Within LAK on r²SCAN geometries, an O atom (bonded to 1 In, 1 Ga and 2 Zn; 3.90 Å from the defect) at an O vacancy (charge 0; the missing O was bonded to 2 In, 1 Ga and 1 Zn; nearest metals In at 2.0 Å, In at 2.1 Å, Ga at 2.4 Å, Zn at 2.4 Å and In at 3.2 Å) in amorphous InGaZnO4 (remark: such values missed their lab check; a learned potential made the glass) is found to have a ¹⁷O C_Q of -1.39 MHz.